Q: What does r2SCAN give for Ba2PtIn3 (20-1) (Cm)?
A: The adsorption energy of whole CH4 in r2SCAN is -0.11 eV.

Q: What does HSE06 give for InAsS (P21/m)?
A: The calculated band gap is 1.2 eV.

Task: estimate the r2SCAN result for GdSn2 (Cmcm).
Answer: net moment 0.0 μB/atom

Q: What does r2SCAN with independent particles and HSE06's gap, at long wavelengths give for rock-salt SrO (Fm-3m) (gap: HSE06, wavelength: 589, thickness: 500)?
A: The long-wave refractive index by independent particles is 1.82 and the long-wave birefringence by independent particles is 0.000.
Measurements on it find a refractive index of 1.802 (extrapolated to infinite wavelength).

Task: estimate the r2SCAN result for Lu7Y8CoO16(O2)8 (-311) (Cm).
Answer: surface energy 1.1 J/m2

Q: What does r2SCAN give for Nb5Ge (Cmmm)?
A: The bulk modulus is 177 GPa.

Q: What does r2SCAN give for Pt9Ag17Ge (R3m)?
A: The bulk modulus is 142 GPa.

Q: What does r2SCAN give for OsPt8Ga7Sn8 (F-43m)?
A: The bulk modulus is 124 GPa.

Q: What does the study of adsorption in HSE06 (starting from r2SCAN's structures) give for Nb3GaSi (001) (Cmmm)?
A: The adsorption energy of H by HSE06 is -1.049 eV.

Task: estimate the HSE06 result for Ca2MoO5 (P1).
Answer: volume 14 Å³/atom

Q: What does r2SCAN+rVV10 give for cryolite-type Na3YCl6?
A: The energy of formation is -2.4 eV/atom.

Task: estimate the the study of a defect in HSE06 (with r2SCAN's lattice and size correction) result for a Se dopant on a P site (Se_P) in Ca4O(PO4)2 (P21).
Answer: defect's donor level by HSE06, below the conduction-band bottom 3.42 eV, defect's acceptor level by HSE06, above the valence-band top 2.82 eV and defect's deepest level by HSE06, from the nearer band edge 2.82 eV

Task: estimate the r2SCAN, against HSE06's band edges result for Mn on Mg's site in MgIn2O4 (P4122).
Answer: defect's deepest level, from the nearer band edge 0.96 eV

Q: What does r2SCAN, from the Fermi surface give for TiFe2Al5 (I4/mmm)?
A: The mean plasma frequency is 3.25 eV.

Q: What does r2SCAN give for Y4AsSe3 (I4/mmm) (remark: 100% if the elements aren't told apart)?
A: The share of the equilibrium shape on its main form of face is 66 %.

Task: estimate the PBEsol result for La36NbW5O72 (P-1).
Answer: volume 16 Å³/atom